DFT results

| crystal | symmetry | case | functional | remark | result |
|---|---|---|---|---|---|
| *AlH(CH3) → *Al(CH3) + *H on NiAl(100) (Al-terminated) | - | - | RPBE//rev-vdW-DF2 | this method puts whole depositions too far uphill | reaction energy (each species adsorbed separately) -0.34 eV |
| SiCl2CH3 adsorbate on the Co/Si-terminated CoSi2(110) facet | - | - | rev-vdW-DF2 | this method missed its lab check | formation energy (against CH4(g), SiH4(g), HCl(g) and H2(g)) -2.53 eV |
| isolated In(ads) at step B (triangular microfacet) of Rh(111) | - | - | transition-state theory on RPBE with PBEsol's prefactor | the same calculation in r2SCAN+rVV10 missed its lab check on barriers | rate per path of hopping along the step's foot (25 °C) 5.9e+07 s⁻¹; rate per path of hopping along the step's foot (100 °C) 4.7e+08 s⁻¹; rate per path of hopping along the step's foot (250 °C) 4.9e+09 s⁻¹; rate per path of hopping along the step's foot (400 °C) 1.8e+10 s⁻¹ |
| beta-gallium(III) oxide | - | bromine incorporated on the oxygen sublattice, on the O site with 3 Ga neighbours at a mean 1.91 Å, net spin 0 μB at charge +3 and 1 μB at charge +2 | HISS | one charge is never the lowest (negative U); this method missed its lab check | transition level above valence band (+3/+2) 1.11 eV; transition level below conduction band (+3/+2) 4.28 eV |
| α-cristobalite SiO2(101) surface with 4.9 single silanol groups per nm² | - | band of the O-H stretch of OH bonded to Hf and Si (one mode per cell) at the reacting site before the step Hf-O-H* + AlMe3 → Hf-O-AlMe2* + CH4 (earlier: HfCl4 binds at O-H and loses Cl as HCl, then H2O replaces the grafted group's Cl with OH, releasing HCl (three times)), 1.6 nm² cell | r²SCAN+rVV10 | not checked against measurements | infrared intensity (per cell, field normal to the surface) 15 km/mol |
| RuCl2(CO)3 adsorbate on the Al/Ru-terminated RuAl(110) facet | - | - | rev-vdW-DF2 | - | shortest bond from adsorbate Ru to surface Al 2.67 Å; shortest bond from adsorbate Ru to surface Ru 2.76 Å; shortest bond from adsorbate C to surface Ru 2.10 Å; shortest bond from adsorbate C to surface Al 2.34 Å; shortest bond from adsorbate O to surface Ru 2.27 Å; shortest bond from adsorbate Cl to surface Ru 2.48 Å |
| the gas-phase dissociative ionization e⁻ + AlH(NMe2)2 → AlH(NMe2) + NMe2⁺ (rearranged) + 2 e⁻ | - | - | r²SCAN-D4//ωB97X-D3(BJ) | not checked against measurements | thermochemical threshold energy at 0 K 9.57 eV |
| pristine (1-102) facet of α-phase Al2O3 | - | C atom (bonded to 3 H and C; one of 2 alike) of intact adsorbed acetylacetone (enol), coverage 0.82 per nm² | r²SCAN on r²SCAN+rVV10 geometries | at best metastable, as a reacted form is lower | Bader charge of C (ground state) 0.01 e; Bader charge of C (with the core hole, counting its charge) -1.15 e; adsorbate's gain of Bader electrons with the core hole (which overstates the charge transfer) 0.13; range of the initial-state C 1s shifts over the like atoms (highest less lowest) 0.10 eV |
| bare (0001) β-Si3N4 | - | surface Si atom (bonded to 3 N, and to C of the adsorbate; 0.3 Å below the adsorbate-free surface's top heavy atom) beside reacted hexafluoroacetylacetone (enol) (split into C5HF6O2 (on N and Si) and H (on N)), coverage 0.67 per nm² | HSE06 ΔSCF on r²SCAN+rVV10 geometries | its lab check passed, but had no case like this; the surface is metastable, as it has a lower form; other products may be lower | core-level Si 2p3/2 binding energy (from the vacuum level of the adsorbate-free surface, calibrated to one measured line) 107.19 eV; core-level Si 2p3/2 binding-energy shift (relative to the substrate's own line) 0.38 eV |
| wurtzite gallium nitride | P6_3mc, No. 186 | rhenium incorporated on the gallium sublattice, charge +4, atom: Re with 4 N at 1.83 to 1.84 Å, part of the defect | DFT (r2SCAN) | - | Bader charge of Re (ground state) 2.23 e |
| V-doped 3C-SiC (F-43m) with 3.12% of the C sites substituted (1.5×10²¹ cm⁻³) | - | periodic array of neutral dopants, at the undoped r2SCAN lattice, site symmetry 3m, no spin-orbit coupling | HSE06 on r²SCAN geometries | not checked against measurements; the valence band edge is ill-defined | shift on doping of the lowest level into which the valence band edge splits (majority spin) -0.332 eV; spectral weight of the lowest level into which the valence band edge splits (majority spin) 63 %; shift on doping of the second-lowest level into which the valence band edge splits (majority spin) 0.500 eV; spectral weight of the second-lowest level into which the valence band edge splits (majority spin) 24 % |
| inward diffusion of Cl at the Al/Rh-terminated RhAl(110) surface | - | 1.3 Cl atoms/nm², from its most stable site on the surface to that 2.15 to 4.3 Å deep | rev-vdW-DF2 + harmonic transition-state theory | not checked against measurements; the saddle leads to a state with a displaced host atom | log10 of the rate constant in s⁻¹ (200 °C) -74.3; log10 of the rate constant in s⁻¹ (300 °C) -59.2; log10 of the rate constant in s⁻¹ (400 °C) -48.7 |
| cubic silicon | Fd-3m, No. 227 | Al replacing Si at a full screw dislocation, Burgers vector 1/2⟨110⟩, line along ⟨110⟩, core structure: glide set, reconstructed with a double period, one defect per 15.4 Å of line | HSE06 on r²SCAN geometries | the same calculation in r2SCAN missed its lab check | binding energy to the dislocation (positive if they attract, Fermi level 0.22 eV above the valence band) 0.37 eV; binding energy to the dislocation (positive if they attract, Fermi level 0.95 eV above the valence band) 0.36 eV |
| orthorhombic silicon carbodiimide nitride | Aea2, No. 41 | chromium incorporated on the carbon sublattice | hybrid DFT (HSE06) | a charge may not be stable; a further charge may be stable; this method missed its lab check | highest stable charge 2 e |
| amorphous In-Ga-Zn oxide (In:Ga:Zn = 1:1:4) | - | O atom (bonded to 1 Ga and 2 Zn; 2.89 Å from the defect) at an O vacancy holding two H (charge +2; as one H on metal and a hydroxyl; the missing O was bonded to 1 In, 1 Ga and 2 Zn; nearest metals Ga at 1.9 Å, Zn at 2.0 Å, In at 2.6 Å, Ga at 3.3 Å and Zn at 3.5 Å) | LAK on r²SCAN geometries | such values missed their lab check; a learned potential made the glass; the structure isn't a minimum in HSE06 | quadrupole coupling C_Q of ¹⁷O 5.37 MHz |
| RuOF4(ads) → RuOF3(ads) + F(ads) on Ru(0001) at a Si precoverage of 11.8 nm⁻² | - | 1.02 nm² cell | r²SCAN+rVV10//rev-vdW-DF2 | the same calculation in rev-vdW-DF2 missed its lab check on clean surfaces' barriers; the surface itself rearranges; an adsorbed state may be short-lived; it may split as it lands; the layer has a lower arrangement that the search missed; further bonds break past the saddle | activation barrier from the adsorbed reactant 0.09 eV |